First-principles data

r2SCAN gives SrCaAu2 [Amm2, No. 38] a density of states within about 0.2 eV of the Fermi energy of 0.576 states/eV per atom, an avg. Fermi velocity v_F of 5.222 10⁵ m/s, a direction-averaged ω_p of 4.397 eV and an orientationally averaged ρλ figure of merit of 16.04 10⁻¹⁶ Ω m².
r2SCAN predicts that RbLaIn2Br6 [R3] has a ΔE_f of -1.7 eV atom⁻¹.
LDA predicts that K3GeSe3 [C2/m] (-3.6% biaxial strain in the (010) plane) has a volume of 28 Å³ per atom.
mBEEF gives YCo2SiAs [I4mm] a net magnetization of 0.3 μB per atom.